Computed values

Crystal & Symmetry & System & Functional & Remark & Isotropic ¹³C hyperfine coupling a [MHz] & Axial ¹³C hyperfine coupling b (A∥ = a + 2b) [MHz] & Net spin on the atom (in its Voronoi cell) [electrons] & Net s spin on the atom (in its PAW sphere) [electrons] & Net p spin on the atom (in its PAW sphere) [electrons] \\
\hline
4H-SiC & P63mc & O on C's site next to a vacancy of Si, 4H polytype, charge +1, spin 3/2, on the hexagonal site of C and the quasi-cubic site of Si, about Cs symmetry, nucleus: C with 3 Si at 1.84 to 1.85 Å, with the most spin, mean of 3 alike & HSE06 & a state with opposed spins is lower; not HSE06's ground state & 34.1 & 21.3 & 0.764 & 0.027 & 0.361 \\